Calculations on the reaction of an adsorbed hydrogen atom with TiF2* to produce surface-bound TiF and HF species on the Si-terminated C49-TiSi2(021) facet (unit cell with a < c < b) with r²SCAN+rVV10//rev-vdW-DF2 (remark: the same calculation in rev-vdW-DF2 missed its lab check; the surface itself rearranges; the saddle is only one stage's, and another may be higher; DFT didn't follow the whole path) yield a reaction barrier referenced to the separately adsorbed reactants of 1.89 eV. Calculations on the vacancy-mediated Si self-diffusion jump in NbSi2 (#180) (2.84 Å jump with fractional vector 0.32, -0.37, 0) with RPBE + a wind-force scattering model (remark: the same calculation in r2SCAN missed its lab check; the calculated sign isn't robust; its sign is often wrong in transition metals) yield an electron-wind coefficient K = Z*_wind ρ for current along the jump (negative for a push along the electron flow) of -29 uOhm cm. Calculations on a boron interstitial defect in beta-Si3N4 (charge +1, no free-carrier scattering, 1e20 defects/cm³) with r²SCAN + T-matrix and Boltzmann transport (remark: this method missed its lab check on dopants that give free carriers; the defect's scattering is probably a little low; this method makes the pure crystal's conductivity far too high) yield a mean inverse phonon lifetime at 2 THz from defect-induced force-constant changes alone of 0.79 ns⁻¹, a mean inverse phonon lifetime at 3 THz from defect-induced force-constant changes alone of 14 ns⁻¹, a mean inverse phonon lifetime at 4 THz from defect-induced force-constant changes alone of 14 ns⁻¹, a mean inverse phonon lifetime at 6 THz from defect-induced force-constant changes alone of 100 ns⁻¹, a mean inverse phonon lifetime at 8 THz from defect-induced force-constant changes alone of 110 ns⁻¹ and a mean inverse phonon lifetime at 12 THz from defect-induced force-constant changes alone of 130 ns⁻¹. With a collision-limit estimate on ωB97M(2)//PBE0-D3(BJ), we obtain for the gas-phase reaction WCl5(OEt) → WCl5 + OEt (remark: not checked against measurements; spin-orbit coupling is treated only roughly) an upper bound on log10(k∞/s⁻¹) at 200 °C of -11.3, an upper bound on log10(k∞/s⁻¹) at 300 °C of -5.8 and an upper bound on log10(k∞/s⁻¹) at 400 °C of -2.0. With RPBE//r²SCAN+rVV10, we obtain for the reaction Al* + 3 F* + HBr(g) → Al vacancy + AlF2Br(g) + HF(g) at a top Al atom (originally bonded to 3 O and 3 F) on fluorinated (0001)-oriented alpha-phase Al2O3, fluorine areal density 15.3×10¹⁴ cm⁻² (1.37 nm² cell) (remark: r2SCAN+rVV10 missed its lab check on which materials etch) an overall reaction energy, normalised to the number of atoms removed of 2.64 eV. Calculations on an O atom (bonded to 2 In and 1 Ga at 1.83 to 2.15 Å) in amorphous In-Ga-Zn oxide (In:Ga:Zn = 2:1:1) (defect-free, quenched sample 6) with LAK on r²SCAN geometries (remark: such values missed their lab check; a learned potential made the glass) yield a ¹⁷O quadrupole coupling constant (C_Q) of 3.73 MHz. With ωB97X-D3(BJ), we obtain for gaseous AlCl2(NCO)⁻ (doublet, anion of: dichloro(isocyanato)aluminium) a distance from central Al to ligand Cl of 2.188 Å, an Al–N distance of 1.848 Å, a Cl–Al–Cl angle of 108 degrees and a Cl-Al-N bond angle of 107 degrees. Calculations on the third transition state in the aqueous cleavage of the Si-Ge bond of Si(OSiH3)3-GeH3 (a cluster model of SiGe under its native oxide) by water (3 further explicit waters, in pure water, associative path; at this point: H transfer) with B3LYP-D4/C-PCM yield a r(Si–Ge_leaving) of 4.367 Å and an imaginary frequency (absolute value) of 758 cm⁻¹.